Calculated properties

Formula	Case	Method	Remark	Result
a-In-Ga-O (In:Ga = 3:1) containing an O_i defect	at a site where it rests at charge 0 as a peroxide ion, with O bonded to In at 2.11 Å, In at 2.13 Å, and O bonded to In at 2.12 Å, Ga at 2.14 Å, Fermi level at the conduction band minimum, against ½O2	r2SCAN meta-GGA	a learned potential made the glass; not checked against measurements, and a related check on crystals missed; one site in one model	defect formation energy, q = -2 -0.18 eV
intermediate in the aqueous cleavage of the Si-F bond of Si(OSiH3)3-F (a cluster model of fluorinated SiO2) by water (helped by HF)	3 further explicit waters, etchant at 1 mol/L, associative path; at this point: adduct	ωB97M-V/SMD//B3LYP-D4	-	Si-F Wiberg bond order (bond to the leaving group) 0.47; IAO charge on the central Si atom 1.90 e; leaving F atom charge (IAO) -0.63 e
stepped silicon (001)-(2×1) surface, rebonded SB edge structure, all other surface sites capped by H	reaction B(CH3)3(g) → B(CH3)2* + CH3* (dissociative adsorption) at two neighbouring rebonded atoms at a step's foot (bare Si and bare Si), 4.73 nm² simulation cell	r2SCAN+rVV10	-	d(B-Si) of the new bond, product 2.03 angstrom; d(C-Si) of the new bond, product 1.89 angstrom
isolated neutral Fe–Ni atom pair	lowest electronic state found, head-on collision, vs. center-of-mass energy	scalar-relativistic PBE0	not checked against measurements	distance of closest approach at 1 eV 1.654 angstrom; distance of closest approach at 3 eV 1.546 angstrom; distance of closest approach at 10 eV 1.366 angstrom; distance of closest approach at 30 eV 1.156 angstrom; distance of closest approach at 100 eV 0.922 angstrom; distance of closest approach at 300 eV 0.715 angstrom